Calculated properties

formula, space group, system, expt., functional, remark, result
trigonal Cd2SeTe, P3m1, "(11-20) surface plane, 6.8 Å thick", -, HSE06@PBE, -, computed direct band gap 2.318 eV
Hf2Te3S3, -, "Se substitutional on S (Se_S) (next to 2 Hf and 2 Te) in a sheet, Se doping level: 16.7%", -, r2SCAN meta-GGA, doubtful: this method may have relaxed the cell to another structure than the given one, "near-Fermi-level density of states (DOS, window half-width ≈ 0.4 eV) 0.157 states/eV per atom"
TiO2, I4/mmm, "Cl substituting for O (2-fold site), 4.17% Cl", undoped TiO2 (phase not stated): band gap 3.03 eV (300 K), GFN1-xTB (tight binding), -, computed largest energy gap near the Fermi level 1.784 eV; computed energy gap between occupied and unoccupied states 0.000 eV
ZrSSe, Cm, "sheet, 1 layer", -, DFT-LDA, doubtful, electron affinity χ 5.57 eV
Cd9ZnHg2S12, Cm, -, -, DFT (PBEsol), -, cell volume per atom 24.4 Å³/atom
alpha-quartz SiO2, P3_221, "(0001) surface plane, 9.1 Å thick", "bulk SiO2 (quartz, P3121): band gap 9.0 eV (approximate)", HSE06@PBE, -, computed band-gap energy 5.63 eV
ZrGeO4, I41/a, -, -, PBE0@PBE, -, computed direct band gap 6.883 eV
hexagonal intermetallic IrCo3, P-6m2, -, -, DFT (PBE), -, "near-Fermi-level density of states (DOS, window half-width ≈ 0.4 eV) 1.171 states/eV per atom; spin polarization near E_F -13.44 %; largest atomic spin magnetic moment 1.679 μB"